First-principles data

crystal  case  method  remark  segregation energy from its most stable site in bulk Cu (negative if bound) (most stable site) [eV]
Mg in fcc Cu (at the Σ3 (112)[11̄0] STGB)  with 1.6 solute atoms per square nanometre  r2SCAN meta-GGA  this method missed its lab check  -0.33